Computed values

| formula | space group | system | theory | remark | surface formation energy [J/m2] |
|---|---|---|---|---|---|
| BiGa₄Sb₃ | #215 | (110) surface | DFT (r2SCAN) | - | 0.5 |
| C₃Mo₂W₂ | #194 | (101̄1) surface | DFT (PBEsol) | - | 3.5 |
| Pb3Sb4O9 | R3 | (3-1-21) surface | DFT (r2SCAN) | perhaps lowered by a distortion | 0.3 |
| MnS₂Zn | #115 | (113) surface | DFT (r2SCAN) | - | 0.8 |
| ordered Zr₀.₂₅Ti₀.₇₅ | #191 | (112̄0) surface | DFT (r2SCAN) | - | 2.0 |
| ordered Cs₂Te₁.₅S₁.₅ | #4 | (101) surface | r2SCAN+rVV10 | - | 0.3 |
| PbPo₂Sn₂Te | #139 | (211) surface | r2SCAN+rVV10 | - | 0.4 |
| Ni₂P₂Rb | #63 | (001) surface, no spin | DFT (r2SCAN) | - | 0.4 |
| LaNiSb | #216 | (310) surface, no spin | DFT (r2SCAN) | - | 1.0 |
| CCa₄Nd₂OSn₂ | #123 | (111) surface | DFT (r2SCAN) | - | 1.1 |
| GeO₈Ti₃ | #115 | (201) surface | r2SCAN+rVV10 | - | 1.1 |
| CsAsTe | P-421c | (110) surface | r2SCAN+rVV10 | - | 0.2 |
| YWN3 | C2/c | (110) surface | DFT (r2SCAN) | - | 1.1 |
| high-pressure cubic palladium(II) fluoride | - | (210) surface | DFT (r2SCAN) | - | 0.8 |
| B₂BeS₄ | #82 | (102) surface | DFT (r2SCAN) | - | 0.6 |
| BrCa₂NaPbSe₃ | #47 | (100) surface | DFT (r2SCAN) | - | 0.4 |